1. ordered Hf0.5Zr0.5O2(010) surface in #14, terminated by 2 O, with HfZr beneath: r²SCAN isotropic surface stress f (tensile positive) 0.7 N/m
2. SrMg2Pd in Cmcm, (001) surface, ending in Mg over SrPd: r²SCAN isotropic surface stress f (tensile positive) 0.6 N/m